First-principles data

Calculations on Zn3MnS4 in P3m1 with DFT (r2SCAN) yield an average volume per atom of 20.0 Å3/atom. With DFT (r2SCAN), we obtain for Bi3VO7 in P-1 an average volume per atom of 15.6 Å3/atom. With DFT (r2SCAN), we obtain for CeRh2 in Fd-3m an average volume per atom of 18.0 Å3/atom. With DFT (r2SCAN), we obtain for ThNi2Al in Pmma an average volume per atom of 17.4 Å3/atom. Calculations on Ca4ZnO5 in R-3m with r2SCANh yield an average volume per atom of 12.8 Å3/atom. With DFT (r2SCAN), we obtain for La3Ag4Sn4 in Immm (nonmagnetic calculation) an average volume per atom of 25.4 Å3/atom. With DFT (r2SCAN), we obtain for W3Mn3B4 in Amm2 an average volume per atom of 10.3 Å3/atom. Calculations on Mg2Sn2AsP3 in C2 with DFT (r2SCAN) yield an average volume per atom of 25.6 Å3/atom.